DFT results

When the product complex of the gas-phase reaction MoO2Br2 + Si(OCH3)(OSiH3)3 → MoO2(OSi(OSiH3)3)Br + CH3Br (singlet; second reactant: a molecular model of a methoxy group; surface modeled: silica) is calculated with ωB97X-D3(BJ), the C–Br distance (bond formed in the reaction) is 1.93 Å and the carbon-bromine bond order from Mayer analysis for the bond that the reaction forms is 0.98.
When gaseous CBrI (name: bromoiodomethylene) is calculated with ωB97X-D3(BJ), the C–Br distance is 1.860 Å, the C–I distance is 2.071 Å and the bromine–carbon–iodine angle is 110 deg.
When gaseous CBrI2 (name: bromodiiodomethyl radical) is calculated with ωB97X-D3(BJ), the C–Br distance is 1.851 Å, the central atom–ligand distance d(C–I) is 2.039 Å, the bromine–carbon–iodine angle is 119 deg and the ∠I–C–I is 120 deg.